Ca<sub>4</sub>Cu<sub>3</sub>NiV<sub>4</sub>O<sub>16</sub>(OH)<sub>4</sub> (P-1, no. 2) | DFT-r2SCAN (remark: the magnetic order is undecided) | largest atomic moment 1.62 μB | magnetisation 0.03 T | lead of parallel spins over the best other order -1 meV per magnetic atom
BaCo2(PO4)2 (R-3) | r2SCAN+U (remark: the magnetic order is undecided) | largest atomic moment 2.63 μB | magnetisation 0.44 T | lead of parallel spins over the best other order 0.0 meV per magnetic atom
ZnMo<sub>2</sub>O<sub>4</sub> (Pnma, no. 62) | r2SCAN+U | largest atomic moment 1.75 μB | magnetisation 0.00 T | lead of parallel spins over the best other order -68 meV per magnetic atom
trirutile Ta<sub>2</sub>VO<sub>6</sub> | DFT-r2SCAN | largest atomic moment 2.06 μB | magnetisation 0.00 T | lead of parallel spins over the best other order -16 meV per magnetic atom
Gd3O3N (R3m) | DFT-r2SCAN | largest atomic moment 6.89 μB | magnetisation 0.00 T | lead of parallel spins over the best other order -5 meV per magnetic atom
Mn<sub>3</sub>CoB<sub>4</sub> (Amm2, no. 38) | DFT-r2SCAN | largest atomic moment 2.38 μB | magnetisation 1.32 T | size of the spin polarisation at Fermi level 5 % | lead of parallel spins over the best other order 17 meV per magnetic atom
Fe<sub>3</sub>Co<sub>3</sub>Ni<sub>2</sub> (Pmmm, no. 47) | DFT-r2SCAN | largest atomic moment 3.08 μB | magnetisation 2.03 T | size of the spin polarisation at Fermi level 62 % | lead of parallel spins over the best other order 94 meV per magnetic atom
Fe<sub>5</sub>Al<sub>2</sub>Si<sub>6</sub> (I-4, no. 82) | DFT-r2SCAN | largest atomic moment 0.91 μB | magnetisation 0.00 T
cubic niobium stannide | DFT-r2SCAN (remark: the magnetic order is undecided) | largest atomic moment 0.10 μB | magnetisation 0.08 T | size of the spin polarisation at Fermi level 19 % | lead of parallel spins over the best other order 2 meV per magnetic atom
HfMn<sub>2</sub>Co<sub>3</sub>Sb<sub>3</sub> (Imm2, no. 44) | DFT-r2SCAN | largest atomic moment 3.79 μB | magnetisation 0.45 T | size of the spin polarisation at Fermi level 80 % | lead of parallel spins over the best other order 51 meV per magnetic atom
Mn<sub>4</sub>Rh<sub>3</sub>O<sub>14</sub> (P4<sub>2</sub>/mnm, no. 136) | r2SCAN+U (remark: the magnetic order is undecided) | largest atomic moment 2.61 μB | magnetisation 0.17 T | size of the spin polarisation at Fermi level 71 % | lead of parallel spins over the best other order -2.9 meV per magnetic atom
chromium(IV) oxide (Pbcn, no. 60) | r2SCAN+U | largest atomic moment 1.95 μB | magnetisation 0.83 T | size of the spin polarisation at Fermi level 100 % | lead of parallel spins over the best other order 38 meV per magnetic atom; vs observed: CrO2 (P42/mnm): saturation magnetisation 0.647 T (298 K)
ScIr<sub>2</sub>O<sub>6</sub> (P-31m, no. 162) | DFT-r2SCAN | largest atomic moment 0.62 μB | magnetisation 0.00 T | size of the spin polarisation at Fermi level 0.00 % | lead of parallel spins over the best other order -15 meV per magnetic atom
Ni<sub>2</sub>PtGeO<sub>6</sub> (R3, no. 146) | r2SCAN+U | largest atomic moment 1.68 μB | magnetisation 0.00 T | lead of parallel spins over the best other order -7 meV per magnetic atom
Ca<sub>2</sub>AgNi<sub>2</sub>(AsO<sub>4</sub>)<sub>3</sub> (C2/c, no. 15) | r2SCAN+U | largest atomic moment 1.73 μB | magnetisation 0.00 T | lead of parallel spins over the best other order -3 meV per magnetic atom
Mn<sub>8</sub>InSn<sub>3</sub>S<sub>16</sub> (Pmmm, no. 47) | DFT-r2SCAN | largest atomic moment 4.30 μB | magnetisation 0.00 T | size of the spin polarisation at Fermi level 0.00 % | lead of parallel spins over the best other order -34 meV per magnetic atom
NiCr(BO<sub>3</sub>)<sub>2</sub> (R-3, no. 148) | r2SCAN+U | largest atomic moment 1.82 μB | magnetisation 0.00 T | lead of parallel spins over the best other order -26.8 meV per magnetic atom
CrMoSe<sub>4</sub> (Pm, no. 6) | r2SCAN+rVV10 | largest atomic moment 1.94 μB | magnetisation 0.00 T | lead of parallel spins over the best other order -178 meV per magnetic atom
MnNiSn (Cmcm, no. 63) | DFT-r2SCAN | largest atomic moment 3.89 μB | magnetisation 0.00 T | size of the spin polarisation at Fermi level 0.00 % | lead of parallel spins over the best other order -29 meV per magnetic atom
rock-salt cobalt monoxide (Fm-3m, no. 225) | DFT-r2SCAN | largest atomic moment 2.51 μB | magnetisation 0.00 T; vs observed: ordered moment 3.8 μB (NaCl type, for Co, extrapolated to 0 K)
CoNiH2 (Pmma) | DFT-r2SCAN | largest atomic moment 1.47 μB | magnetisation 0.00 T | size of the spin polarisation at Fermi level 0.00 % | lead of parallel spins over the best other order -15 meV per magnetic atom
CuPdBrCl<sub>3</sub> (Pbam, no. 55) | r2SCAN+rVV10 | largest atomic moment 0.56 μB | magnetisation 0.00 T | lead of parallel spins over the best other order -6 meV per magnetic atom
GdMnNi<sub>2</sub>Cu<sub>2</sub> (Imm2, no. 44) | DFT-r2SCAN | largest atomic moment 7.10 μB | magnetisation 0.35 T | size of the spin polarisation at Fermi level 31 % | lead of parallel spins over the best other order -35 meV per magnetic atom
NbMoGa<sub>8</sub> (Pm-3m, no. 221) | DFT-r2SCAN | largest atomic moment 0.32 μB | magnetisation 0.04 T | size of the spin polarisation at Fermi level 21 % | lead of parallel spins over the best other order 14 meV per magnetic atom
LiNi4O5 (C2/m) | DFT-r2SCAN (remark: the magnetic order is undecided) | largest atomic moment 1.60 μB | magnetisation 0.13 T | size of the spin polarisation at Fermi level 75 % | lead of parallel spins over the best other order -110 meV per magnetic atom
AlV<sub>4</sub>Se<sub>8</sub> (F-43m, no. 216) | DFT-r2SCAN | largest atomic moment 1.73 μB | magnetisation 0.30 T | lead of parallel spins over the best other order 10.5 meV per magnetic atom
K<sub>5</sub>Li<sub>2</sub>Sr<sub>2</sub>Te<sub>3</sub> (P-3m1, no. 164) | r2SCAN+rVV10 (remark: the magnetic order is undecided) | largest atomic moment 0.04 μB | magnetisation 0.01 T | size of the spin polarisation at Fermi level 12 %
PaBi (R-3m) | DFT-r2SCAN | largest atomic moment 1.36 μB | magnetisation 0.00 T | size of the spin polarisation at Fermi level 0.00 % | lead of parallel spins over the best other order -63 meV per magnetic atom
La<sub>3</sub>IrO<sub>7</sub> (Cmcm, no. 63) | DFT-r2SCAN | largest atomic moment 0.82 μB | magnetisation 0.00 T | lead of parallel spins over the best other order -20 meV per magnetic atom
Nb<sub>2</sub>O<sub>3</sub>F<sub>3</sub> (I2<sub>1</sub>3, no. 199) | r2SCAN+rVV10 | largest atomic moment 0.25 μB | magnetisation 0.09 T | size of the spin polarisation at Fermi level 90 % | lead of parallel spins over the best other order 15 meV per magnetic atom
Fe<sub>5</sub>Co<sub>2</sub>Ni (P4/mmm, no. 123) | DFT-r2SCAN | largest atomic moment 3.04 μB | magnetisation 2.39 T | size of the spin polarisation at Fermi level 52 % | lead of parallel spins over the best other order 198 meV per magnetic atom
LiAlCr<sub>4</sub>O<sub>8</sub> (F-43m, no. 216) | r2SCAN+U | largest atomic moment 2.38 μB | magnetisation 0.00 T | lead of parallel spins over the best other order -50 meV per magnetic atom